Simulation summary

| Compound | Space group | Method | Result |
|---|---|---|---|
| Ba6Au2P | No. 58 | r2SCAN | mean Bader effective charge QB of Ba 0.93 e; mean Bader effective charge QB of Au -1.81 e; mean Bader effective charge QB of P -1.99 e |
| Cu6AlSn | Pmm2 | r2SCAN | mean Bader effective charge QB of Cu -0.29 e; mean Bader effective charge QB of Al 1.46 e; mean Bader effective charge QB of Sn 0.29 e |